Computed values

Compound	Symmetry	Case	Functional	Remark	Result
the reaction Al(CH3CH(CH2)CH3)2(Cp)* → Al(CH3CH(CH2)CH3)(Cp)* + CH3CH(CH2)CH3* on Al-terminated θ-CuAl2(001)	-	-	harmonic transition-state theory on rev-vdW-DF2	this method missed its lab check on barriers	log10 of the forward rate constant in s⁻¹ (200 °C) 9.5; log10 of the forward rate constant in s⁻¹ (300 °C) 10.2; log10 of the forward rate constant in s⁻¹ (400 °C) 10.6; log10 of the reaction probability per collision from the gas (300 °C) 0.0
MeCHO adsorbed on 4H-SiC(0001), with one OH on each top Si atom	-	molecular adsorption, coverage 1.02 nm⁻²	rev-vdW-DF2//r2SCAN+rVV10	not checked against measurements; an idealized termination	adsorption energy (negative if bound) -0.32 eV
alpha-quartz SiO2	P3221	complex formed by C on the Si site and Sn on the Si site, charge +1, spin 1/2, about C1 symmetry, nucleus: Si with 4 O at 1.61 to 1.62 Å, 4.16 Å from the atom with the most spin	PBEsol on HSE06 geometries	-	net spin on the atom (in its Voronoi cell) 0.001 electrons
amorphous-phase Hf2Si2O5N2	-	reaction Hf-N + H2O → Hf-OH + H-N of one molecule with one Hf-N bond, at one 2.17 Å bond picked as typical, with the attacked Hf bonded to 3 N and 5 O, and the leaving N to 1 Si and 3 Hf at angles of 90°, 109° and 125° to the bond	r2SCAN+rVV10	this method missed its lab check on reaction energies; a learned potential made the glass; other bonds change too; the search is unsure in glasses with a metal; the attacked bond doesn't fully break	free energy of reaction (each gas at 1 bar, 25 °C) 0.86 eV; free energy of reaction (each gas at 1 bar, 400 °C) 1.52 eV; free energy of reaction (each gas at 1 bar, 900 °C) 2.36 eV
a-Si3N4 (F: 4.3 nm⁻², NH: 4.3 nm⁻²)	-	reaction F* + aniline → NHPh* + HF, cell footprint 1.16 nm²	r2SCAN+rVV10	this method missed its lab check on barriers; its edge-sharing tetrahedra may be unusually reactive; one patch of a glass that a learned potential made; the slab has a lower form	activation barrier (from the adsorbed state) 1.60 eV; transition-state energy (relative to the separated reactants) 0.68 eV
bcc Mo(110) / one sheet of graphene / bcc Mo(110) junction	-	bottom→top, matched at 6:8:6 surface cells, ≤ 2.3% strain, relative twists 7° then 7° between adjacent close-packed rows, zigzag edge direction of the sheet	r2SCAN+rVV10	an idealized interface; a layer is distorted or partly rebuilt	interlayer spacing (between the lower Mo and the graphene) 2.67 Å; shortest Mo-C distance (between the lower Mo and the graphene) 2.21 Å
argutite (GeO2)	-	Ge vacancy defect, spin-1/2 center with charge -1, near-Cs symmetry	DD-PBE0 on HSE06 geometries	the state is in doubt	net spin on all the Ge atoms 0.00 electrons; net spin on all the O atoms 1.00 electrons
O adatom on a freestanding 1T-phase HfS2 monolayer	-	-	dielectric-dependent range-separated hybrid r2SCAN	the same atoms are lower as another defect; no stable state was found at the charge between them; such values missed their lab check	transition level above valence band (0/-2) 2.70 eV; transition level below conduction band (0/-2) 0.36 eV; transition level relative to the vacuum level (0/-2) -4.80 eV
2H-WS2 (P63/mmc) with 6.25% of the S atoms replaced by Cl (2.3×10²¹ cm⁻³)	-	bulk layered crystal, periodic array of neutral dopants, at the undoped r2SCAN+rVV10 lattice, site symmetry 3m	r2SCAN+rVV10	not checked against measurements	mean nearest-neighbor distance of Cl 2.536 Å; displacement of Cl from the lattice site 0.14 Å; mean nearest-neighbor distance of the replaced atom in the undoped host 2.409 Å
adsorbed Ru(cyclo-C(CH2CH2)CHCHCHCH) on the (10-11) facet of ruthenium	-	-	rev-vdW-DF2	-	shortest bond from adsorbate Ru to surface Ru 2.47 Å; shortest bond from adsorbate C to surface Ru 2.19 Å; shortest bond from adsorbate H to surface Ru 2.00 Å; C-H bond length within the adsorbate 1.15 Å; longest C-C bond length within the adsorbate 1.54 Å; longest Ru-C bond length within the adsorbate 2.30 Å
single Sb atom on freestanding 1H-phase MoSe2 monolayer with two Se vacancies on opposite faces at nearest sites	-	adsorbed state, 79-atom supercell of the sheet	HSE06+rVV10 on r2SCAN+rVV10 geometries	-	highest filled level relative to the vacuum (on the atom's side) -5.66 eV; lowest empty level relative to the vacuum (on the atom's side) -5.05 eV
ordered Hf0.5Zr0.5O2	Pc	O vacancy defect, polar orthorhombic phase, Hf and Zr in alternate (001) planes, charge 0, on the O site with 2 Hf at 2.12 to 2.24 Å and 2 Zr at 2.15 to 2.26 Å, atom: Zr with 6 O at 2.05 to 2.24 Å, 2.1 Å from the defect	r2SCAN meta-GGA	the vacancy's electrons may be shared out unevenly	Bader charge of Zr (ground state) 2.07 e; change in the Bader charge of Zr (from the perfect crystal) -0.60 e
SiHCl3(ads) → SiHCl2(ads) + Cl(ads) on Si-terminated IrSi(011) (axes b < a < c)	-	-	harmonic transition-state theory on r2SCAN+rVV10//rev-vdW-DF2	the same calculation in rev-vdW-DF2 missed its lab check on barriers; the path may rise further; only an estimate, as no saddle converged	log10 of the forward rate constant in s⁻¹ (200 °C) 11.0; log10 of the forward rate constant in s⁻¹ (300 °C) 11.2; log10 of the forward rate constant in s⁻¹ (400 °C) 11.3; log10 of the backward rate constant in s⁻¹ (300 °C, per site at unit coverages) -6.4; log10 of the reaction probability per collision from the gas (300 °C) -0.4
the reaction HCO* → CO* + H* on Ni(111)	-	-	optB88-vdW//rev-vdW-DF2	the same calculation in rev-vdW-DF2 missed its lab check	activation barrier from the adsorbed reactant 0.25 eV
non-crystalline In–Ga–Zn oxide with [In]:[Ga]:[Zn] = 4:1:1	-	In atom (bonded to 6 O; to 5 O without the defect; 3.06 Å from the defect) at interstitial H (charge -1; as a hydroxyl; nearest metals In at 2.4 Å, Zn at 2.6 Å, In at 2.8 Å, In at 2.8 Å and In at 3.1 Å)	LAK on r2SCAN geometries	such values missed their lab check, which had only other elements; a learned potential made the glass; metals trap two of the electrons, and in HSE06 such forms are almost never as stable as charge +1; includes a lasting rearrangement of the glass	quadrupole coupling C_Q of ¹¹⁵In 194 MHz
near-interface O vacancy with added NH, for a-HfO2 on a-InGaZn4O7	-	a-InGaZn4O7 side of interface 1, d = 0.6 Å	HISS	one site in one model; a nearby site is lower; a lower state of another sort isn't counted; includes a wider rearrangement of the stack; a lower structure may be missing; not checked against measurements	binding energy (positive if bound) relative to a free NH radical (Fermi level at the CBM of amorphous InGaZn4O7) 4.96 eV